Simulation summary

Within r2SCAN, the (11-20) surface of TaN in P-62m is found to have a surface energy of 2.90 J/m².

Within r2SCAN, monoclinic Au₅Cu₂ (001) in C2/c is found to have a surface energy of 1.03 J/m².

Within r2SCAN, the (11-21) surface of SrP in P-62m (remark: may be polar) is found to have a surface energy of 0.85 J/m².

α-gallium oxyhydroxide (100) in Pnma was studied in r2SCAN, where its surface energy equals 0.61 J/m².

Within r2SCAN+rVV10, tetragonal InCs₄I₅ (121) in I4 is found to have a surface energy of 0.20 J/m².

Within r2SCAN, the (001) surface of NiCuAl in Cmcm (no spin) is found to have a surface energy of 2.05 J/m².

Within r2SCAN, cubic yttrium ruthenate (210) in Fd3̄m (remark: may be polar) is found to have a surface energy of 1.83 J/m².

tetragonal Pb₄Pd₁₅Sc (115) in P4/mmm was studied in r2SCAN, where its surface energy equals 1.21 J/m².

hexagonal Nb₅N₆ (112̄0) in P6₃/mcm was studied in r2SCAN, where its surface energy equals 2.25 J/m².

orthorhombic triiron boride (111) in Pnma was studied in r2SCAN, where its surface energy equals 2.63 J/m².

monoclinic sulfur hexafluoride (111) in C2/m was studied in r2SCAN+rVV10, where its surface energy equals 0.11 J/m².

tetragonal NbRuSr₂O₆ (103) in I4/m was studied in r2SCAN, where its surface energy equals 1.44 J/m².

Within r2SCAN, orthorhombic silicon nitride imide (010) in Cmc2₁ is found to have a surface energy of 1.97 J/m².

hexagonal Bi₃Pt₂ (112̄0) in P6₃/mmc was studied in r2SCAN, where its surface energy equals 0.54 J/m².

Within r2SCAN, the (10-14) surface of LiNO3 in R-3c is found to have a surface energy of 0.21 J/m².

The (10-11) surface of Nb3Mn7FeIn in P3m1 was studied in r2SCAN, where its surface energy equals 2.10 J/m².

cubic yttrium fluoride (211) in Pm3̄m was studied in r2SCAN+rVV10, where its surface energy equals 0.85 J/m².

Within r2SCAN, monoclinic Be₂Ge₂As₃P (111̄) in C2 is found to have a surface energy of 0.96 J/m².

monoclinic CuGe₂P₃ (010) in Cc was studied in r2SCAN, where its surface energy equals 0.88 J/m².

hexagonal Co₁₉Pr₅B₆ (101̄3) in P6/mmm was studied in r2SCAN, where its surface energy equals 1.89 J/m².

Within r2SCAN+rVV10, half-Heusler BiCoZr (210) (spin-restricted) (remark: may be polar) is found to have a surface energy of 2.03 J/m².

Within r2SCAN, orthorhombic PtCaO₃ (001) in Cmcm is found to have a surface energy of 1.74 J/m².

monoclinic calcium tellurite (001) in P2₁ was studied in r2SCAN, where its surface energy equals 0.36 J/m².

tetragonal Cd₉Ag₂Ca (312) in I4₁/amd was studied in r2SCAN, where its surface energy equals 0.75 J/m².